Within r2SCAN meta-GGA, Mg6PdAg3 (space group P21/m) is found to have a mean Bader charge (Mg) of 1.48 e, a mean Bader charge (Pd) of -3.01 e and a mean Bader charge (Ag) of -1.96 e.

Li3Sr2TaN4 (space group Pnnm, #58) was studied in r2SCAN meta-GGA, where its mean Bader charge (Li) equals 0.86 e, its mean Bader charge (Sr) equals 1.45 e, its mean Bader charge (Ta) equals 2.27 e and its mean Bader charge (N) equals -1.94 e.

Within r2SCAN meta-GGA, BaSi7N10 (space group Pc, #7) is found to have a mean Bader charge (Ba) of 1.61 e, a mean Bader charge (Si) of 3.20 e and a mean Bader charge (N) of -2.40 e.

Ba2MgGa (space group Cmcm, #63) was studied in r2SCAN meta-GGA, where its mean Bader charge (Ba) equals 0.94 e, its mean Bader charge (Mg) equals 0.53 e and its mean Bader charge (Ga) equals -2.41 e.

V12AlSb3 (space group Pmmm) was studied in r2SCAN meta-GGA, where its mean Bader charge (V) equals 0.35 e, its mean Bader charge (Al) equals -0.06 e and its mean Bader charge (Sb) equals -1.38 e.

Within r2SCAN meta-GGA, Ba4SrIr (space group C2/c) is found to have a mean Bader charge (Ba) of 0.70 e, a mean Bader charge (Sr) of -0.63 e and a mean Bader charge (Ir) of -2.16 e.

Within r2SCAN meta-GGA, Sc3Rh2Au (space group P4/mmm, #123) is found to have a mean Bader charge (Sc) of 1.60 e, a mean Bader charge (Rh) of -1.67 e and a mean Bader charge (Au) of -1.46 e.

Within r2SCAN meta-GGA, Fe5Co3 (space group Immm, #71) is found to have a mean Bader charge (Fe) of 0.16 e and a mean Bader charge (Co) of -0.26 e.

Sc5Fe2Au (space group I4/mcm) was studied in r2SCAN meta-GGA, where its mean Bader charge (Sc) equals 1.37 e, its mean Bader charge (Fe) equals -1.99 e and its mean Bader charge (Au) equals -2.89 e.

Within r2SCAN meta-GGA, MnCuP (space group Pnma, #62) is found to have a mean Bader charge (Mn) of 0.97 e, a mean Bader charge (Cu) of 0.17 e and a mean Bader charge (P) of -1.14 e.

Within r2SCAN meta-GGA, strontium stannate (space group C2/c, #15) is found to have a mean Bader charge (Sr) of 1.63 e, a mean Bader charge (Sn) of 2.49 e and a mean Bader charge (O) of -1.37 e.

Within r2SCAN meta-GGA, NaCdIn2 (space group Cmcm, #63) is found to have a mean Bader charge (Na) of 0.82 e, a mean Bader charge (Cd) of -0.38 e and a mean Bader charge (In) of -0.22 e.